At the RPBE on rescaled rev-vdW-DF2 geometries level, F in place of one Ir atom 2.2 Å below the stepped Ir(211) surface (remark: the same calculation in rev-vdW-DF2 missed its lab check on pure metals) shows a substitution energy of F for Ir (F referenced to gas-phase HF minus ½ H2, Ir to solid Ir) of 4.03 eV and a segregation energy E_seg with respect to the same type of site at a depth of 4.6 Å (negative if this site is favoured) of -0.63 eV.